With PET-OMAD-S (machine-learned potential), we obtain for WTaAl2 (P4/mmm) (on the lattice of TiTaAl2) a lowest zone-center optical phonon frequency (negative if imaginary) of 79.23 cm⁻¹.
With GGA-PBEsol, we obtain for TaVN2 (No. 187) a mean atomic volume of 9 Å³/atom.
With GGA-PBEsol, we obtain for GaSb-I a bulk modulus K of 50 GPa. When it is measured, the bulk modulus is 56.35 GPa (cubic, 298 K).
With GGA-PBEsol, we obtain for zincblende BeSe (No. 216) ([111] axis strained uniaxially by -0.75%) an a-axis length of 5.126 Å, a theoretical density of 4.338 g cm⁻³, a nearest-neighbor distance averaged over all atoms of 2.213 Å, a smallest first-neighbour distance of beryllium of 2.213 Å, a longest center-to-vertex distance in the Be coordination polyhedron of 2.222 Å and a strain averaged over the two transverse directions of 0.131 %. Experimentally, unstrained BeSe (sphalerite, F-43m) has a = 5.13 Å and a density of 4.315 g/cm³.
Calculations on half-Heusler TiPdGe with LDA (remark: without LO-TO splitting) yield a highest optical phonon frequency at Γ of 260 cm⁻¹.
Calculations on Nb3MoN4 (P-6m2) with GGA-PBE yield a density of states within about 0.2 eV of the Fermi energy of 0.276 states/eV per atom.
With GGA-PBEsol, we obtain for Cu3Ir (Pm-3m) a density of states within about 0.4 eV of the Fermi energy of 0.746 states/eV per atom, a Voigt–Reuss–Hill shear modulus of 66.18 GPa, a Hill-averaged Young's modulus of 180.2 GPa, a largest normal-mode wavenumber at the simulation cell's Brillouin-zone center of 249.9 cm⁻¹, a mixing enthalpy (reference states: Ir and Cu, both in space group Fm-3m) of 128.0 meV atom⁻¹ and a ν_VRH of 0.361.
Calculations on AlB3N4 (P-43m) with GGA-PBEsol yield an aggregate compressional wave velocity VP of 13.62 km/s, a transverse elastic wave velocity in the polycrystal of 8.382 km/s and a Debye temperature ΘD from the average sound velocity of 1442 K.
Calculations on Al3InP4 (P-43m) with PW91 (remark: doubtful: it includes the strain energy of another functional's geometry) yield an E_mix (ref. InP and AlP, both F-43m) of 12.80 meV atom⁻¹.
With PET-MAD-S 1.6 (machine-learned potential), we obtain for layered alpha-LiAlO2 (strained +2.25% in shear between [0001] and [1-100]) an energy difference ΔE with respect to the unstrained lattice of 0.933 meV atom⁻¹ and a shearing stress of 1.716 GPa.
With r2SCAN+D3(BJ), we obtain for B2 CsBr an electron band mass of 0.32 mₑ.
Calculations on Al4As3P (No. 215) with GGA-PBEsol yield a theoretical density of 3.389 g cm⁻³, a nearest-neighbor distance averaged over all atoms of 2.415 Å, an a-axis length of 5.627 Å, an average distance d_avg from As to the 4 nearest atoms of 2.451 Å and an average distance d_avg from P to the 4 nearest atoms of 2.393 Å.